Computed values

DFT-r2SCAN predicts that PtCa₂Ge [P2₁/m] has an average volume per atom of 24.8 Å³/atom.

DFT-r2SCAN predicts that WTi₃ [P2₁/m] has an average volume per atom of 16.8 Å³/atom.

DFT-r2SCAN gives Ba3Cu3Zn8 [Immm] an average volume per atom of 21.9 Å³/atom.

DFT-r2SCAN gives AlAu₅Cu₂ [Pbam] an average volume per atom of 15.7 Å³/atom.